First-principles data

| Crystal | Space group | System | Functional | Remark | Result | observed |
|---|---|---|---|---|---|---|
| LuAsTe | P4/nmm | - | BEEF-vdW | - | enthalpy of formation -1.0 eV per atom | - |
| B1 hafnium carbide | - | (111) in-plane biaxial strain of +1% | LDA+SOC | - | electronic density of states near the Fermi level (within about 0.2 eV) 0.143 states/eV per atom | - |
| PbZnSe<sub>2</sub> | Pmn2<sub>1</sub>, orthorhombic | - | PET-OMAD-S (machine-learned potential) | - | enthalpy of formation -0.5 eV per atom | - |
| AlB<sub>4</sub>N<sub>5</sub> | I-4, tetragonal | (001) in-plane biaxial strain of +1.5% | PET-MAD-S 1.6 (machine-learned potential) | - | mean atomic volume 7 Å^3/atom | - |
| CuZnAl<sub>4</sub> | I4<sub>1</sub>/amd, tetragonal | - | DFT (PBEsol) | - | mean atomic volume 16 Å^3/atom | - |
| Mg<sub>4</sub>ZnSe<sub>5</sub> | R3m, rhombohedral | uniaxial strain ∥ [1-100]: +1.5% | HISS | - | calculated minimum direct band gap 3.339 eV | - |
| InAl<sub>5</sub>As<sub>3</sub>Sb<sub>3</sub> | P3m1, trigonal | (11-20) in-plane biaxial strain of -0.5% | HSE06 hybrid DFT | without LO-TO splitting | highest Γ-point phonon frequency 379 1/cm | - |
| RbCdSbBr₅Cl | P1 | - | DFT (PBEsol) | - | transverse wave speed c<sub>T</sub> in a polycrystalline solid 1.072 km/s; Debye temperature from elastic constants 108.1 K | - |
| rutile magnesium fluoride | P4<sub>2</sub>/mnm, tetragonal | under +3% shear between [001] and [110] | DFT-LDA | - | strain energy 1.648 meV per atom; τ<sub>shear</sub> 1.636 GPa | - |
| Sr<sub>3</sub>PbTe<sub>4</sub> | Pmmm, orthorhombic | - | DFT (PBEsol) | - | ε<sub>s</sub> 28 | - |
| K<sub>2</sub>AgRhF<sub>6</sub> | Fm-3m, cubic | - | DD-r2SCANH | doubtful: the step to a band edge, which was taken from another method's bands, may not hold here | calculated band gap 5.5 eV | - |
| KLaTi2O6 | C2/m | - | DFT (PBEsol) | - | softest optical mode frequency at q = 0 (negative if unstable) 37.79 1/cm; direction-averaged optical dielectric constant 3.759; directionally averaged long-wavelength refractive index 1.939 | - |
| bismuth sulfide | R-3m, rhombohedral | - | AFQMC | - | energy of cohesion 3.263 eV per atom | Bi2S3 (Pnma): cohesive energy 1393.7 kJ/mol, or 2.8889 eV per atom (298 K, enthalpy of atomisation at 298.15 K) |
| Si<sub>3</sub>Te<sub>4</sub> | R-3m, rhombohedral | - | rVV10 | doubtful | electronic density of states near the Fermi level (within about 0.2 eV) 0.495 states/eV per atom | - |
| LaLuY<sub>2</sub>O<sub>6</sub> | Pm, monoclinic | uniaxial strain ∥ [100]: -1% | r2SCAN meta-GGA | without LO-TO splitting | highest Γ-point phonon frequency 585 1/cm | - |
| Y<sub>2</sub>ScCu<sub>2</sub>AgO<sub>6</sub> | C2, monoclinic | - | MACE-MPA-0+D3(BJ) (machine-learned potential) | - | mean atomic volume 15 Å^3/atom | - |
| Li<sub>4</sub>AgAu<sub>3</sub>Se<sub>4</sub> | C2/m, monoclinic | - | HSE06 hybrid DFT | doubtful: it relaxed to a cell whose proportions differ from the given one's by over 8%; without LO-TO splitting | highest Γ-point phonon frequency 363 1/cm | - |
| Sr<sub>2</sub>AgGa | P4/mmm, tetragonal | - | MACE-MPA-0 (machine-learned potential) | - | enthalpy of formation -0.3 eV per atom | - |
| CsRbBi2S4 | C2 | +2.4% shear strain between [100] and [010] | RS-DDH | - | calculated band gap 3.2 eV | - |
| titanium disulfide | P6<sub>3</sub>mc, hexagonal | ε<sub>biax</sub> = +2.4% in the (0001) plane, all other strains zero | HSE06+D3(BJ) | - | calculated band gap 0.8 eV | unstrained TiS2 (CdI2 type, P-3m1): band gap 0.3 eV (single crystal) |
| CdZn<sub>3</sub>W<sub>4</sub>S<sub>16</sub> | P2, monoclinic | - | DFT (PBEsol) | - | enthalpy of formation -0.4 eV per atom | - |
| Cu<sub>10</sub>InSn | C2/m, monoclinic | (010) in-plane biaxial strain of -2.4% | HSE06 hybrid DFT | - | mean atomic volume 13 Å^3/atom | - |
| Co<sub>4</sub>Al<sub>3</sub>Sn | P4/mmm, tetragonal | - | PBEsol+DMFT | - | long-time d-shell moment in the paramagnet (maximum over sites) 0.230 Bohr magnetons; maximum equal-time d-shell moment 1.334 Bohr magnetons; effective mass enhancement 1.449 | - |
| Cu2ZnPbS2Se2 | Fmm2 | - | optB88-vdW | - | softest optical mode frequency at q = 0 (negative if unstable) 56.58 1/cm | - |